Calculated properties

## AuMg₂BaSi in Fmm2, No. 42
HSEsol results
calculated E_g: 0.00 eV

## CaSrTe₄ in P4/nbm, No. 125, (100) surface, d_slab = 6.8 Å
HSE06 results
calculated minimum vertical band gap: 2.099 eV